Computed values

half-Heusler ScNiBi [F-43m], -1.6% biaxial strain in the (001) plane / SevenNet-0 (machine-learned potential) (remark: without LO-TO splitting) / highest zone-center phonon frequency 191 cm⁻¹
TiHfCN [P4/mmm] / PBEsol (remark: without LO-TO splitting) / highest zone-center phonon frequency 620 cm⁻¹